Mg6SeS2Te3 (space group P-62m); PET-OMAD-S (machine-learned potential); ΔHf: -1.1 eV atom⁻¹
Cd2AsCl(11-20) surface (space group P3m1), thickness t = 9.0 Å; PBE; average nearest-neighbour interatomic distance: 2.584 angstrom; slab thickness d between the centres of the outermost atoms: 7.826 angstrom; shortest interatomic distance: 2.536 angstrom
Sr3CdFe2O6 (space group C2/m); PBE; cell parameter a: 9.024 angstrom; b-axis length: 5.792 angstrom; c: 6.763 angstrom; D_calc: 5.548 g/cm3; average nearest-neighbour interatomic distance: 2.135 angstrom; lattice angle β of the conventional cell: 99.11 degrees
Li2GaPTe (space group P4/mmm), Si substituting for Ga, 25% Si; PBE (remark: doubtful); DOS within ~0.4 eV of EF: 0.285 states/eV per atom
BiSbTe3 (space group R-3m), phosphorus replacing tellurium (next to 3 Sb), 5.56% P doping; PBE+D3(BJ); cell parameter a: 4.289 angstrom; c: 59.98 angstrom; mean distance between the dopant and its 3 nearest neighbours: 2.661 angstrom; ΔV/V (per-atom volumes): -2.041 %
B2 CoAl (space group Pm-3m), (110) surface, 9.9 Å film; MEAM (force field); surface energy γ: 1.8 J m-2
VNbS4(010) surface (space group Cmmm), thickness t = 16.6 Å; RPBE; DOS within ~0.2 eV of EF: 0.623 states/eV per atom
CoPtNiAl3 (space group C2/m); MACE-MPA-0 (machine-learned potential); bulk modulus K: 182 GPa
PtAu4 (space group R-3m), zinc replacing platinum, 1 out of 7; PBEsol; DOS within ~0.4 eV of EF: 0.335 states/eV per atom
CrO2, (001) thin film, thickness ~7 Å, Se replacing the outermost O atoms; WC; workfunction: 4.7 eV
ordered Sn0.75Si0.25 (space group P3m1); PBEsol; cell parameter a: 4.402 angstrom; c: 7.293 angstrom; D_calc: 5.214 g/cm3; average nearest-neighbour interatomic distance: 2.657 angstrom; smallest separation between two non-hydrogen atoms: 2.603 angstrom
ordered Ta0.6Nb0.4C (space group Cm); MACE-MPA-0 (machine-learned potential); V/N: 12 Å³ per atom
ordered Mg0.25Cd0.25Zn0.5Te(010) surface (space group Cm), thickness t = 4.4 Å; LAK; EA: 2.9 eV
ordered Hf0.25Ti0.5Zr0.25S2 (space group P2/m), arsenic replacing sulfur (next to 2 Hf and 1 Ti), 12.5% As doping; PBE+D3(BJ); cell parameter a: 6.069 angstrom; b-axis length: 3.456 angstrom; c: 11.24 angstrom; mean distance between the dopant and its 3 nearest neighbours: 2.671 angstrom; ΔV/V (per-atom volumes): -1.325 %
ordered Ga0.8Al0.2P0.4As0.6(100) surface (space group I-4m2), thickness t = 7.9 Å; HSE06; theoretical electronic band gap: 1.7 eV
Al2Ni (space group P-3m1), (11-20) surface, 5.6 Å film; MACE-MPA-0 (machine-learned potential); surface energy γ: 1.3 J m-2